{"formula": "step in which adsorbed CF3C(O)2CHC(CF3)O and adsorbed O react to give adsorbed CF3C(O)2CC(CF3)O and adsorbed OH on Ir(100)", "xc": "harmonic transition-state theory on rev-vdW-DF2", "remark": "this method missed its lab check on barriers", "log10(k_f/s⁻¹) at 200 °C, per site at unit coverages": 2.9, "log10(k_f/s⁻¹) at 300 °C, per site at unit coverages": 4.7, "log10(k_f/s⁻¹) at 400 °C, per site at unit coverages": 6.0, "log10 of the reverse rate coefficient in s⁻¹ per surface site at 300 °C, for unit coverages of the reacting species": 2.8}
{"formula": "SiH2SiH2/ScSi(010) (Sc/Si-terminated, axis convention c < a < b)", "xc": "rev-vdW-DF2", "minimum adsorbate–surface Si–Sc distance [Å]": 2.86, "minimum adsorbate–surface H–Sc distance [Å]": 2.07, "r_max(Si–H), adsorbate-internal bonds [Å]": 1.58, "Si–Si bond length in the adsorbate [Å]": 2.38}
{"formula": "one Re atom on a free-standing 1H-MoTe2 sheet with an O impurity on one Te site of the upper surface", "xc": "HSE06+rVV10 on r2SCAN+rVV10 geometries", "remark": "not checked against measurements; leaving the opening costs more", "through-sheet diffusion barrier from above, starting at the landing site [eV]": 1.71, "crossing barrier from the lower face to the upper face, with the landed adatom as initial state [eV]": 0.15}
{"formula": "bare β-Ga2O3(010)", "case": "ordered monolayer of the amine C4H11N (R-NH2 → RNH2*, R = butyl), 4.37 × 10¹⁴ molecules/cm², 3 per cell", "xc": "rev-vdW-DF2", "remark": "this kind of calculation missed its lab check; includes a rearrangement of the surface", "molecular layer thickness, taken as the vertical distance from the uncoated surface's top atom to the layer's top atom, H not counted [Å]": 5.2}
{"formula": "protolytic cleavage of a ligand from IrCl(CO)3 by HN(CH3)2 yielding Ir(N(CH3)2)(CO)3 and HCl in the gas phase", "xc": "ωB97X-D3(BJ)", "r_Ir–N (new bond in product 1) [Å]": 1.98, "Mayer bond index for the Ir-N bond formed in the first product": 0.78, "charge on Ir in the first product from Hirshfeld population analysis [e]": 0.05, "H-Cl bond length in the second product (bond formed by the reaction) [Å]": 1.28, "Mayer bond order of the new H-Cl bond in the second product": 0.99}
{"formula": "amorphous Ga-Zn oxide (Ga:Zn = 5:1)", "case": "Ga atom (bonded to 4 O; 3.51 Å from the defect) at an O vacancy with one H 2.2 Å away (charge -1; as H on metal; the missing O was bonded to 2 Ga and 1 Zn; the metals nearest to the vacant site are Ga at 1.4 Å, Ga at 1.6 Å, Zn at 2.4 Å, Ga at 2.7 Å and Zn at 3.1 Å)", "xc": "r2SCAN meta-GGA", "remark": "not checked against measurements; a learned potential made the glass; metals trap two of the electrons; without the cell's charged background, about 0.2 eV higher per unit of positive charge; with the core hole its sign may differ", "initial-state chemical shift of the Ga 1s binding energy from its mean in the defect-free film [eV]": -0.05, "Ga 1s BE shift (initial state only, same atom, defective minus pristine) [eV]": -0.16}
{"formula": "unpassivated (0001) face of hexagonal La2O3", "case": "ordered monolayer of C6H6O (R-OH → RO* + H*, R = phenyl, H* on a surface anion)", "xc": "optB88-vdW on rev-vdW-DF2 geometries", "remark": "this kind of calculation missed its lab check; at one density or more, includes a rearrangement of the surface", "molecular areal density of lowest energy per molecule (candidates 2.99, 3.74 and 4.99) [molecules/nm²]": 3.74}
{"formula": "wurtzite AlN", "sg": "P63mc", "case": "Be on Al's site next to Si on Al's site, charge +1, spin 1/2, about Cs symmetry, nucleus: Al with 4 N at 1.89 to 1.90 Å, 2.84 Å from the atom with the most spin", "xc": "DD-PBE0 on HSE06 geometries", "e²qQ/h of ²⁷Al [MHz]": 1.28, "Voronoi spin population of the atom [electrons]": -0.003}
{"formula": "CH3C(CH2)CH3 adsorbate on Ni(111)", "xc": "RPBE//rev-vdW-DF2", "remark": "the same calculation in rev-vdW-DF2 missed its lab check", "adsorption energy ΔE_ads (exothermic negative) [eV]": 0.18, "E_f (vs. CH4(g), H2(g)) [eV]": 3.85}
{"formula": "substitutional N on the O site near the interface of SiO2 on the polar faces of Al0.25Ga0.75N", "case": "1.3 Å into the amorphous SiO2 from interface 1, the metal face, (0001), of Al0.25Ga0.75N against SiO2, at a site bonded to 1 Ga + 2 Si, Fermi level at the VBM of Al0.25Ga0.75N, against N2 molecules and O2 molecules", "xc": "HSE06 hybrid DFT", "remark": "one site in one model; not checked against measurements", "ΔE_f, charge state +1 [eV]": 4.08, "ΔE_f, charge state 0 [eV]": 4.31, "ΔE_f, charge state -1 [eV]": 5.95}
{"formula": "clean Pd(111)", "case": "ordered monolayer of the phosphonic acid C12H27O3P (R-PO(OH)2 → RPO3H* + ½ H2, R = dodecyl), 5.09 × 10¹⁴ molecules/cm², 1 per cell", "xc": "optB88-vdW on rev-vdW-DF2 geometries", "remark": "not checked against measurements; r2SCAN+rVV10's magnetism here may be an artefact; noisy by about 0.05 eV", "Φ_bare [eV]": 5.59}
{"formula": "amorphous In-Zn oxide (In:Zn = 1:3)", "case": "Zn atom (bonded to 4 O at 1.90 to 2.14 Å), defect-free, quenched sample 5", "xc": "HSE06 on r2SCAN geometries", "remark": "such values missed their lab check; a learned potential made the glass", "⁶⁷Zn quadrupole coupling constant (C_Q) [MHz]": 36.7}
{"formula": "low-cristobalite SiO2(101) (single-silanol coverage: 4.9 nm⁻²)", "case": "band of the rock of CH3 bonded to N (mixed with the antisymmetric deformation of CH3 bonded to N; Si-N stretch of N bonded to two C and Si; the highest in wavenumber of 4 such; one mode per cell) at the reacting site after the step Hf-O-H* + SiH(NMe2)3 → Hf-O-SiH(NMe2)2* + HNMe2 (earlier: HfCl4 binds at O-H and loses Cl as HCl, then H2O replaces the grafted group's Cl with OH, releasing HCl (three times)), supercell cross-section 1.6 nm²", "xc": "r2SCAN+rVV10", "remark": "not checked against measurements; the product may have lower forms", "integrated IR absorption intensity per cell, polarised along the surface normal [km/mol]": 1.0}
{"formula": "hydroxylated (-111) surface of monoclinic HfO2 with 2.3 terminal OH/nm² and 2.3 bridging OH/nm²", "case": "band of the C-C stretch of CH bonded to two C and Ru (mixed with the bend of CH bonded to two C and Ru; 3 modes per cell) at the reacting site after the step O-H* + Ru(EtCp)(dmpd) → O-Ru(EtCp)* + Hdmpd (dmpd = 2,4-dimethylpentadienyl), supercell cross-section 1.3 nm²", "xc": "rev-vdW-DF2", "remark": "the product may have lower forms", "mean length of the bonds involved in the stretch [Å]": 1.440}
{"formula": "cyclo[CH(SiCl3)CHCHCHCH] adsorbed on Mo/Si-terminated tetragonal MoSi2(110)", "xc": "detailed balance with unit sticking on rev-vdW-DF2", "remark": "this method missed its lab check on binding energies; some starts fell apart, so it may be short-lived", "log10 of the desorption rate constant in s⁻¹ at 200 °C": 0.5, "log10 of the desorption rate constant in s⁻¹ at 300 °C": 3.8, "log10 of the desorption rate constant in s⁻¹ at 400 °C": 6.1}
{"formula": "Mo", "sg": "Im-3m", "case": "randomly placed Ta atoms on Mo sites, 12.0 per 100 lattice sites, atoms at rest, averaged over directions", "xc": "r2SCAN + Kubo-Greenwood on PBEsol geometries", "remark": "the extrapolation to zero broadening is over 20% unsure; spin-orbit coupling, which is left out, would probably raise it", "residual electrical resistivity [micro-ohm cm]": 4.4, "specific residual resistivity of the defects ρ_0/c [μΩ cm per % of sites]": 0.37}
{"formula": "rutile GeO2", "sg": "P4_2/mnm", "case": "Rh at the Ge position, charge +1, spin 1, about D2h symmetry, nucleus: O with 3 Ge at 1.88 to 1.90 Å, 3.92 Å from the atom with the most spin, mean of 8 alike", "xc": "r2SCAN on HSE06 geometries", "¹⁷O nuclear quadrupole coupling e²Qq/h [MHz]": 7.77, "Voronoi spin population of the atom [electrons]": 0.007}
{"formula": "monoclinic ZrO2", "sg": "P2_1/c", "case": "Tc at the Zr position, charge +1, spin 1, about C1 symmetry, nucleus: O with 1 Tc at 2.13 Å, 3 Zr at 2.20 to 2.31 Å and 1 O at 2.42 Å, 2.13 Å from the atom with the most spin", "xc": "DD-PBE0 on HSE06 geometries", "a_iso(¹⁷O) [MHz]": 1.48, "uniaxial hyperfine constant b of the oxygen-17 nucleus (A∥ = a + 2b) [MHz]": 3.26, "¹⁷O nuclear quadrupole coupling e²Qq/h [MHz]": -4.26, "Voronoi spin population of the atom [electrons]": -0.001}
{"formula": "amorphous ternary oxide containing indium and gallium in a mole ratio of 1 to 2", "case": "O atom (bonded to 2 In and 2 Ga at 1.83 to 2.62 Å), defect-free, melt-quenched sample 7", "xc": "r2SCAN meta-GGA", "remark": "such values missed their lab check; a learned potential made the glass", "¹⁷O C_Q [MHz]": -3.36, "asymmetry η_Q of the quadrupole coupling tensor": 0.62}
{"formula": "Cl diffusion along the Σ19 (331)[1-10] symmetric tilt grain boundary in fcc Cu", "xc": "r2SCAN meta-GGA", "remark": "this method missed its lab check", "activation energy for diffusion along [1-10] (including any defect formation energy) [eV]": 0.93, "activation energy for diffusion along [11-6] (including any defect formation energy) [eV]": 1.10, "minimum activation energy over directions, referenced to bulk diffusion [eV]": -0.52, "Q_gb − Q_v + E_seg (minimum over directions, E_seg < 0 for segregation) [eV]": -1.54}
{"formula": "CH3CCH* dissociation into CH3C* and CH* on the Co/Si-terminated CoSi2(110) surface", "xc": "rev-vdW-DF2", "stretched C–C distance of the dissociating bond in the transition state [Å]": 2.53, "magnitude of the imaginary vibrational wavenumber at the saddle point, slab kept rigid [cm^-1]": 289, "q_ads(TS), net Bader charge [e]": -2.65, "ZPE correction to the forward barrier [eV]": -0.09}
{"formula": "a-InGaZnO4 (cooling rate 3 K/ps)", "case": "O atom (bonded to 1 In and 2 Ga; to 2 In and 1 Ga without the defect; 2.87 Å from the defect) at an O vacancy holding two H (charge +2; as one H on metal and a hydroxyl; the missing O was bonded to 2 In and 2 Zn; nearest metals In at 2.1 Å, In at 2.1 Å, Zn at 2.2 Å, Zn at 2.5 Å and Ga at 3.4 Å)", "xc": "LAK on r2SCAN geometries", "remark": "such values missed their lab check; a learned potential made the glass", "¹⁷O C_Q [MHz]": 4.38}
{"formula": "HfZrO4", "sg": "Pc", "case": "pair made of Sr at the Hf position and F at the O position, polar orthorhombic phase, Hf and Zr in alternate (001) planes, charge 0, spin 1/2, on the O site with 2 Hf and 1 Zr at a mean 2.11 Å, about C1 symmetry, nucleus: Hf with 7 O at 2.09 to 2.19 Å, 2.12 Å from the atom with the most spin", "xc": "DD-PBE0 on HSE06 geometries", "remark": "this charge is never the stable one; the defect's images may have set the spin's place", "Voronoi spin population of the atom [electrons]": -0.006}
{"formula": "pre-reaction complex of the gas-phase protolysis WOF4 + CH3SH → WO(CH3S)F3 + HF", "case": "multiplicity = 1", "xc": "PW6B95-D3(BJ)//ωB97X-D3(BJ)", "remark": "not checked against measurements", "enthalpy minus the summed enthalpies of the isolated reactants, all at 298 K [kJ mol⁻¹]": -63.7}
{"formula": "bare rutile TiO2(110)", "case": "Mo atom (in ClMoO2; bonded to 2 O and Cl, and to O of the surface) of reacted MoO2Cl2 (split into ClMoO2 (on O and Ti) and Cl (on Ti)), coverage 0.87 per nm²", "xc": "HSE06 ΔSCF on r2SCAN+rVV10 geometries", "remark": "its lab check passed, but had no case like this; its calibration, in a metal, may not carry over; other products may be lower; less sure, as electrons probably drifted into a level that the hole pulls down; functionals disagree widely; less sure for a transition metal in a compound", "Mo 3d5/2 binding energy (referenced to the vacuum level of the adsorbate-free surface, calibrated to one measured line) [eV]": 239.29}
{"formula": "H3PO4 attack on a TaO(OH)2-OTaO(OH)2 cluster representing Ta2O5 with Ta–O bond rupture in aqueous medium", "case": "without additional explicit water molecules, etchant 1 mol L⁻¹, route in which the metal binds the incoming group first", "xc": "ωB97M-V/C-PCM//B3LYP-D4", "remark": "this method missed its lab check; includes the metal's uptake of water; the metal may hold too few waters; forms with a further bridge, which can be much lower, were left out", "G_rel of the product complex (25 °C, reference: infinitely separated reactants) [kJ mol⁻¹]": -3.4}
{"formula": "outward C diffusion at the C49-TiSi2(021) surface with Si termination", "case": "axes a < c < b, 1.2 C atoms/nm², from its most stable site 2.37 to 4.73 Å deep to that up to 2.37 Å deep", "xc": "r2SCAN+rVV10 on rescaled rev-vdW-DF2 geometries", "remark": "not checked against measurements; the real surface would probably be partly covered by its own adatoms; a lower route may have been missed; not the effective barrier, as the route passes a lower minimum that would trap the atom", "saddle-point energy relative to the initial site, ZPE not included [eV]": 1.93}
{"formula": "amorphous ternary oxide containing gallium and zinc in a mole ratio of 2 to 1", "case": "O atom (neighbours Zn at 1.88 Å (which has 4 O), Zn at 1.91 Å (4 O), Zn at 1.95 Å (5 O); 2.32 Å from the defect) at an O vacancy (charge 0; the missing O was bonded to 2 Ga and 2 Zn; nearest metals Ga at 1.4 Å, Ga at 1.6 Å, Zn at 2.1 Å, Zn at 2.6 Å and Ga at 3.4 Å), convolved with a 1 eV broadening function, energies calibrated on the observed peak of ZnO", "xc": "r2SCAN with half a core hole", "remark": "such values missed their lab check; a learned potential made the glass", "photon energy at which the O K-edge absorption cross section first reaches 0.25 Mb [eV]": 531.16, "centre of gravity of the oxygen K-edge X-ray absorption spectrum over 528–548 eV [eV]": 538.95, "O K-edge XANES peak energy (peak 1 of 4) [eV]": 535.2, "energy of the 2nd of 4 maxima in the oxygen K-edge X-ray absorption spectrum [eV]": 539.9, "O K-edge XANES peak position (peak 3 of 4) [eV]": 541.7, "E_peak (O K-edge XAS, peak 4 of 4) [eV]": 545.3}
{"formula": "amorphous indium gallium zinc oxide with an atomic ratio of In:Ga:Zn = 3:1:1", "case": "Zn atom (bonded to 4 O; 2.89 Å from the defect) at an O vacancy holding one H (charge +1; as H on metal; the missing O was bonded to 3 In and 1 Zn; nearest metals In at 2.1 Å, In at 2.2 Å, Zn at 2.6 Å, In at 2.7 Å and Zn at 2.9 Å)", "xc": "LAK on r2SCAN geometries", "remark": "such values missed their lab check; a learned potential made the glass; the sign means little, as η is near 1", "⁶⁷Zn quadrupole coupling constant (C_Q) [MHz]": 20.9}
{"formula": "aqueous oxidation of the Si-B bond of SiH2(OH)-BH3⁻ (a cluster model of boron-doped silicon) by H2SO5", "case": "stepwise oxidation mechanism, with 3 additional explicit waters, etchant as a preformed complex at 1 M", "xc": "ωB97M-V/SMD//B3LYP-D4", "remark": "this method missed its lab check", "electronic energy change on forming the reactant complex from the isolated reactants [kJ mol⁻¹]": -45.6, "H-transfer TS1 electronic energy relative to the reactant asymptote [kJ mol⁻¹]": 22.3, "electronic energy of the first intermediate relative to the separated reactants (with the bond whole) [kJ/mol]": -73.5, "relative electronic energy of TS2 (Si-O forming and H transfer) vs. separated reactants [kJ mol⁻¹]": -53.8, "electronic energy ΔE of intermediate 2 (adduct) referenced to the free reactants [kJ mol⁻¹]": -66.9, "relative electronic energy of TS3 (H transfer, separated reactants set to zero) [kJ mol⁻¹]": -62.4}
{"formula": "amorphous Ga-Zn oxide (Ga:Zn = 1:5)", "case": "O atom (neighbours Zn at 1.94 Å (which has 4 O), Zn at 1.95 Å (4 O), Zn at 2.00 Å (4 O), Zn at 2.16 Å (5 O)), defect-free, quenched sample 7, 1 eV broadening, energy scale calibrated to ZnO's measured peak", "xc": "LAK with a full core hole on r2SCAN geometries", "remark": "not checked against measurements; a learned potential made the glass", "cross section at the 1st of 2 maxima in the O K-edge NEXAFS spectrum [Mb]": 1.04, "O K-edge XAS peak cross-section (peak 2 of 2) [Mb]": 0.43}
{"formula": "gaseous HfEt", "case": "name: ethylhafnium", "xc": "G0W0@ωB97X-D3(BJ)//ωB97X-D3(BJ)", "remark": "not checked against measurements", "binding energy of occupied level 7, counted from the highest, with levels of like energy grouped [eV]": 14.6, "binding energy of occupied level 8, counted from the highest, with levels of like energy grouped [eV]": 15.2, "binding energy of occupied level 9, counted from the highest, with levels of like energy grouped [eV]": 19.8, "binding energy of occupied level 10, counted from the highest, with levels of like energy grouped [eV]": 23.7}